Calculated properties

In2Al2PSb3 [P3m1] / HSE06 / cell volume per atom: 29.7 Å³/atom
Ca4As2BrI [R-3m] / LDA / cell volume per atom: 27.4 Å³/atom